Computed values

We ran r2SCAN+rVV10 on the reaction Zn-O + CH3OH → Zn-OCH3 + H-O of one molecule with one Zn-O bond in amorphous Zn2SiO4 (at one 1.97 Å bond picked as typical, with the attacked Zn bonded to 4 O, and the leaving O to 1 Si and 2 Zn at angles of 117° and 130° to the bond, at the transition state) (remark: a learned potential made the glass; other bonds change too; leaves out any barrier to the bond's final parting) and found that its Zn–O distance (attacked atom to leaving atom) is 2.96 Å, its d(Zn–O) between the attacked atom and the O from the molecule is 1.92 Å, its distance d(O–H) between the molecule's O and the H being transferred is 2.92 Å and its internuclear distance r from the migrating H to the leaving-group O is 0.98 Å.